crystal & system & functional & remark & thermodynamic transition level ε(+2/+1) relative to the 4H-SiC valence band maximum [eV] \\
\hline
Si DB (three C back bonds) with the DB atom replaced by P near the interface of SiO$_{2}$ on the (0001) and (000-1) faces of 4H-SiC & 4H-SiC(0001) Si-face/SiO$_{2}$, interface no. 1, 0.8 Å on the semiconductor side & r²SCAN & one site in one model; one charge is only metastable; the same calculation in HSE06 missed its lab check & -0.37 \\